Simulation summary

Formula  Symmetry  Method  Result
Ti2Fe3P2  R3m  TASK  calculated smallest direct gap 1.229 eV
yavapaiite-type BaHfP2O8  -  HSE06+BSE  binding energy of the lowest direct exciton 1.358 eV; energy of the lowest bright exciton 5.705 eV; refractive index at 589 nm with excitons 1.778